Simulation summary

We ran rev-vdW-DF2//r²SCAN+rVV10 on the etch step (*O)3Si(CH3) + HF(g) + HF(g) → (*O)3SiF + CH4(g) + HF(g) (HF replacing CH3, with a second HF as the proton's relay) on a-SiO$_2$ with 4.1 Si-CH$_3$ groups/nm² (at the Si that starts bonded to O at 1.62, O at 1.64, O at 1.67 and C at 1.85 Å, whose 1.85 Å bond breaks, 1.45 nm² cell) (remark: not checked against measurements; one patch of a glass that a learned potential made; one site of one small amorphous model) and found that its E$_{coads}$ (both molecules before reaction, negative when bound) is -0.88 eV.
When the etch step (*Si)2(*SiH)SiF + HF(g) + HF(g) → (*Si)(*SiH)SiF2 + *SiH + HF(g) (HF breaking the Si-Si back bond, with a second HF as the proton's relay) on silicon (100)-(2×1) with a single hydrogen on each dimer atom (1.18 nm² cell) is calculated with ωB97M-V//r²SCAN+rVV10 with a CCSD(T) cluster correction (remark: not checked against measurements), the E$_{coads}$ of both molecules before reaction (negative if bound) is -0.70 eV, the reaction energy ΔE = E(separated products) − E(separated reactants) is -0.79 eV, the ΔE$_{rxn}$ (separated reactants → adsorbed products, before desorption) is -1.02 eV and the energy change on desorption of the gaseous product is 0.24 eV.
When the etch step (*N)SiF3 + HF(g) + NH3(g) → *NH + NH3(g) + SiF4(g) (HF breaking the last Si-N back bond, with NH3 as the proton's relay; once the site has reacted with 2 HF) on amorphous Si3N4 with 4.3 F and 4.3 NH per nm² (at the Si that starts bonded to F at 1.57, F at 1.58, F at 1.58 and N at 1.67 Å, whose 1.67 Å bond breaks, 1.16 nm² cell) is calculated with HSE06-D3(BJ)//r²SCAN+rVV10 (remark: not checked against measurements; one patch of a glass that a learned potential made; one site of one small amorphous model; the surface is metastable, as it has a lower form), the E$_{coads}$ (both molecules before reaction, negative when bound) is -1.24 eV.
We ran rev-vdW-DF2//r²SCAN+rVV10 on the etch step (*Ge)2Si(OH)2 + H2O(g) + H2O(g) → (*Ge)Si(OH)3 + *GeH + H2O(g) (H2O breaking the Si-Ge back bond, with a second H2O as the proton's relay; once the site has reacted with 1 H2O) on Si0.5Ge0.5(100)-(2×1), with one H on each dimer atom (at the Si that starts bonded to O at 1.64, O at 1.65, Ge at 2.38 and Ge at 2.39 Å, whose 2.38 Å bond breaks, 1.22 nm² cell) (remark: not checked against measurements; one random arrangement of the alloy) and found that its E$_{coads}$ (both molecules before reaction, negative when bound) is -1.04 eV, its reaction energy ΔE$_r$ (free reactants → free products) is -0.64 eV, its ΔE (separated reactants → adsorbed products) is -0.88 eV and its E$_{des}$ of the gaseous product is 0.25 eV.
We ran HSE06-D3(BJ)//r²SCAN+rVV10 on the etch step (*Ge)(*GeH)2GeF + HF(g) + NH3(g) → (*Ge)(*GeH)GeF2 + *GeH2 + NH3(g) (HF breaking the Ge-Ge chain bond, with NH3 as the proton's relay) on Ge(110) with a single hydrogen atom chemisorbed on each first-layer germanium atom (1.36 nm² cell) (remark: not checked against measurements) and found that its E$_{coads}$ (both molecules before reaction, negative when bound) is -0.93 eV, its reaction energy ΔE$_r$ (free reactants → free products) is 0.59 eV, its ΔE (separated reactants → adsorbed products) is 0.35 eV and its E$_{des}$ of the gaseous product is 0.24 eV.
When the etch step *AlF + *N + HF(g) + H2O(g) → *AlF-F + *N-H + H2O(g) (HF splitting its H-F bond over AlF and N, with H2O as the proton's relay) on F/H-terminated AlN(10$\bar{1}$0) (one F per surface Al, one H per surface N) (0.93 nm² cell) is calculated with rev-vdW-DF2//r²SCAN+rVV10 (remark: not checked against measurements), the E$_{coads}$ (both molecules before reaction, negative when bound) is -1.11 eV, the reaction energy ΔE$_r$ (free reactants → free products) is 1.53 eV, the ΔE$_{rxn}$ (separated reactants → separated products, best site found) is 0.17 eV and the ΔE (separated reactants → adsorbed products) is 0.93 eV.